DFT results

* Au₂Cu₃ [I4/mmm], at 12 gigapascals: DFT (r2SCAN) density of states within about 0.2 eV of the Fermi level 0.266 states/eV per atom
* TaNi₄Ga [F-43m]: BEEF-vdW density of states within about 0.2 eV of the Fermi level 1.015 states/eV per atom
* Al₃InSe₄ [Pm-3m], under uniaxial strain of +1.6% in the [110] direction, other dimensions fixed: TM density of states within about 0.2 eV of the Fermi level 0.479 states/eV per atom, energy relative to the unstrained cell 1.445 meV/atom, uniaxial stress, positive in tension 1.354 GPa
* In4N3Sb [R3m]: TASK density of states within about 0.2 eV of the Fermi level 0.145 states/eV per atom
* VO₂ [Fm-3m]: rSCAN density of states within about 0.2 eV of the Fermi level 0.629 states/eV per atom, mean Fermi velocity 1.481 10⁵ m/s, spin polarisation near the Fermi level 100 %, largest spin moment on one atom 1.149 μB
* TaAl₂ [Cmmm]: rMS-RPBEl density of states within about 0.2 eV of the Fermi level 0.470 states/eV per atom
* CdRhPdZn [F-43m], constrained to the MgRhPdZn lattice: DFT (r2SCAN) density of states within about 0.2 eV of the Fermi level 0.193 states/eV per atom, mean Fermi velocity 8.948 10⁵ m/s
* W2CoCu [Pmm2], on the lattice of W2CoPt: BEEF-vdW density of states within about 0.2 eV of the Fermi level 0.881 states/eV per atom, mean Fermi velocity 3.108 10⁵ m/s
* PtPdAgGa [P4mm]: DFT-PBEsol density of states within about 0.2 eV of the Fermi level 0.264 states/eV per atom, mean Fermi velocity 9.236 10⁵ m/s, shear modulus (Hill average) 55.46 GPa, Young's modulus (Hill average) 150.4 GPa, elastic constant C11 252.9 GPa, elastic constant C12 120.8 GPa
* CrS [P6₃/mmc]: DFT (LDA) (remark: not the ground state; doubtful: it relaxed to a cell whose proportions differ from the given one's by over 8%) density of states within about 0.2 eV of the Fermi level 1.247 states/eV per atom, mean Fermi velocity 2.713 10⁵ m/s, largest spin moment on one atom 0.000 μB [observed: CrS (monoclinic, C2/c): ordered moment = 3.4 μB (for Cr, neutron diffraction)]
* In2Te [Cmcm]: BEEF-vdW density of states within about 0.2 eV of the Fermi level 0.384 states/eV per atom
* Ag₂Tl [Cm]: DFT (r2SCAN) density of states within about 0.2 eV of the Fermi level 0.382 states/eV per atom
* Lu₂ZrN₃ [P-3m1]: r2SCAN+SOC density of states within about 0.2 eV of the Fermi level 0.166 states/eV per atom
* Cd₄Zn₂Al [I4/mmm]: hybrid DFT (HSE06) density of states within about 0.2 eV of the Fermi level 0.337 states/eV per atom
* Ni₂GaGe [P6₃/mmc]: SCAN density of states within about 0.2 eV of the Fermi level 0.303 states/eV per atom
* Cu3Au-type PtNi₃: DFT-PBEsol density of states within about 0.2 eV of the Fermi level 1.606 states/eV per atom, mean Fermi velocity 2.583 10⁵ m/s, spin polarisation near the Fermi level -62.39 %, largest spin moment on one atom 0.709 μB